Calculated properties

With optB88-vdW on rev-vdW-DF2 geometries, we obtain for an ordered monolayer of the phosphonic acid C2H7O3P (R-PO(OH)2 → RPO3H* + ½ H2, R = ethyl) on bare Rh(111) substrate (surface density 4.02 molecules per nm², 1 in each cell) (remark: not checked against measurements) a reaction energy per molecule relative to the uncoated surface and gas-phase molecules (negative = favorable) of -1.81 eV.
With r²SCAN, we obtain for Cd$_\text{Ce}$ in ceria (CeO$_{2}$) (remark: this charge state isn't settled) a shortest Cd–O bond length, q = +3 of 2.17 Å, a Δr(Cd) from the lattice site, q = +3 of 0.44 Å, a shortest Cd–O bond length, q = +1 of 2.21 Å, a Δr(Cd) from the lattice site, q = +1 of 0.46 Å, a shortest Cd–O bond length, q = 0 of 2.25 Å and a Δr(Cd) from the lattice site, q = 0 of 0.32 Å.